First-principles data

berlinite AlPO4 (P3121), +1% biaxial strain in the (0001) plane | DFT (PBE) | strain normal to the (0001) plane: -0.297 %
AlBNP (P-6m2), -2.4% biaxial strain in the (0001) plane, other dimensions held | DFT-LDA | calculated band gap: 0.57 eV
Nb2TeC (Imm2) | SevenNet-0 (machine-learned potential) (remark: doubtful: it relaxed to a cell whose proportions differ from the given one's by over 8%) | volume: 16.9 Å³/atom
InGa5P3As3 (P3m1) | PET-OMat-S+D3(BJ) (machine-learned potential) | lowest optical phonon at the zone centre (negative if imaginary): 36.10 cm⁻¹
In2PN (P3m1) | DFT (PBE) (remark: without LO-TO splitting) | top optical phonon: 468 cm-1
BiSbSe3 (R3m) | PBE+D4 (remark: without LO-TO splitting) | top optical phonon: 196 cm-1
strontium calcium aluminum silicide (SrCaAl4Si4) (P2/m), -2% biaxial strain in the (001) plane | RPBE (remark: doubtful) | density of states within about 0.2 eV of the Fermi level: 0.089 states/eV per atom
gallium aluminum phosphide (GaAlP2) (P3m1) | DFT (PBE) | lowest optical phonon at the zone centre (negative if imaginary): 90.05 cm⁻¹